Simulation summary

formula	symmetry	system	theory	calculated VBM–CBM gap [eV]	experimental value
monoclinic CdMgZnSSe2	No. 9	-	r2SCAN	2.17	-
monoclinic KRbMg3GeP4	No. 3	uniaxial strain ε = +1.2% along [001]	RS-DDH	1.90	-
orthorhombic Hf3ZrTi2Au3Cu3	No. 35	uniaxial strain ε = +2.4% along [001]	r2SCAN+SOC	0.00	-
SnTe	Pnma	at 3 GPa	HISS+SOC	0.00	SnTe (Fm-3m) at ambient pressure: band gap 0.3 eV (0 K)
orthorhombic YSeCl	No. 59	-	HSE06+D3	3.27	-
rhombohedral SrCaNCl	No. 166	-	evGW@r2SCAN	3.94	-
trigonal Ta6CN2	No. 149	-	HSE12	0.00	-
monoclinic ScInGa2N4	No. 10	uniaxial strain ε = +1% along [001]	HSE06	1.89	-
tetragonal Ta4NiCo	No. 97	uniaxial strain ε = +0.5% along [001]	HSE06	0.00	-
Na2LaBiTe4	P2/m	-	vdW-DF2	1.28	-
monoclinic Ba2LaBiO6	No. 12	uniaxial strain ε = -4.5% along [010]	HSE12	4.21	unstrained Ba2LaBiO6 (monoclinic double perovskite, C2/m): optical gap 1.77 eV (powder, diffuse reflectance)
CoFeSb	P4/nmm	-	PBEsol+SOC	0.00	-
LaZrCu2Ga2	P-6m2	-	HSE06	0.00	-
monoclinic Sr3In2As4	No. 12	-	r2SCAN+D3(BJ)	0.43	-
monoclinic CoAgTe4	No. 10	at 1.5 GPa	HISS	0.00	-
Ge3C	R-3m	+2.4% biaxial strain in the (0001) plane, other dimensions held	HISS	0.00	-